Calculations on a neutral Au-on-Rh antisite in Y3Rh2AuIn3 in P31m (27-atom cell) with SCAN+rVV10 yield a DOS near EF (about ±0.4 eV) of 0.587 states/eV per atom.

With PBEsol, we obtain for cubic ordered Hf0.75Zr0.25RuCo4 in No. 215 a DOS near EF (about ±0.4 eV) of 1.289 states/eV per atom, a spin polarisation near the Fermi level of -46.14 %, a largest atomic spin magnetic moment of 1.433 μB and a mixing enthalpy with respect to F-43m ZrRuCo4 and F-43m HfRuCo4 of -0.054 meV/atom.